First-principles data

r²SCAN+rVV10 gives a surface Rh atom (bonded to 9 Rh, and to Zr of the adsorbate; 0.1 Å below the adsorbate-free surface's top heavy atom) beside intact adsorbed ZrCl4 on bare Rh(111) (coverage 1.01 per nm²) a shortest Rh-Rh bond distance of 2.61 Å, a longest Rh–Rh bond length of 2.77 Å and a Rh(surface)-Zr(adsorbate) bond distance of 2.35 Å.